{"formula": "gaseous BMeI2", "case": "name: diiodo(methyl)borane", "xc": "G0W0@ωB97X-D3(BJ)//ωB97X-D3(BJ)", "remark": "not checked against measurements", "binding energy of occupied level 9, counted from the highest, with levels of like energy grouped [eV]": 21.1, "binding energy of occupied level 10, counted from the highest, with levels of like energy grouped [eV]": 22.0, "binding energy of occupied level 11, counted from the highest, with levels of like energy grouped [eV]": 23.3}